Simulation summary

formula, case, method, remark, enthalpy relative to the bcc structure [meV/atom]
hcp Al, pressurized to 5 GPa, LDA, doubtful: it includes the strain energy of another functional's geometry, -74.22